Compound & Space group & Case & Functional & Remark & Energy of formation [eV] \\
\hline
Hf$_3$Rh$_3$Ni$_2$B & P-62m & point defect B$_\text{Ni}^{×}$, relative to the pure elements, supercell of 27 atoms & r²SCAN+rVV10 & - & 0.6 \\
TiAuAl2 & P4/mmm & neutral Au vacancy, 32-atom cell, from the pure elements & hybrid DFT (HSE06) & doubtful: it includes the strain energy of another functional's geometry & 2.7 \\
Nb14WFe & P4/mmm & neutral Fe-on-Nb antisite (site 2 of 5), 32-atom cell, from the pure elements & hybrid DFT (HSE06) & doubtful: it includes the strain energy of another functional's geometry & 1.0 \\
YIn2SnSe4 & P2/m & neutral Se-on-Sn antisite, 32-atom cell, from the pure elements & DFT (r2SCAN) & doubtful: the cell's symmetry or starting geometry may have kept it from a lower structure & 1.3 \\
Hf$_5$Se$_7$Te$_3$ & Cm & point defect Te$_\text{i}^{×}$, relative to the pure elements, supercell of 30 atoms & rVV10 & - & 2.2 \\
TiMo3S6Se2 & Pmm2 & neutral Se vacancy, 48-atom cell, from the pure elements & rev-vdW-DF2 & doubtful: it includes the strain energy of another functional's geometry & 2.8 \\
SrMnSn & P4/nmm & neutral Sn interstitial, 24-atom cell, from the pure elements & hybrid DFT (HSE06) & doubtful: it includes the strain energy of another functional's geometry & 2.8 \\
Ta4FeP & P4/mcc & neutral Fe-on-Ta antisite, 24-atom cell, from the pure elements & DFT (r2SCAN) & doubtful & 1.2 \\
KAuBr$_6$ & P-1 & point defect V$_\text{K}^{×}$, relative to the pure elements, supercell of 32 atoms & PET-OMat-S (machine-learned potential) & doubtful: it relaxed to a cell whose proportions differ from the given one's by over 8% & 4.1 \\
Ta$_3$Mo & I4/mmm & point defect V$_\text{Ta}^{×}$ (site 3 of 3), supercell of 32 atoms, under molybdenum-rich conditions & DFT-PBEsol & - & 2.7 \\
potassium neodymium tungstate & C2/m & point defect V$_\text{W}^{×}$ (4-fold site), relative to the pure elements, supercell of 24 atoms & DFT (r2SCAN) & - & 13.2 \\
HfPdSn & P6$_3$mc & point defect Sn$_\text{Hf}^{×}$, relative to the pure elements, supercell of 36 atoms & PET-OMat-S (machine-learned potential) & - & 1.8 \\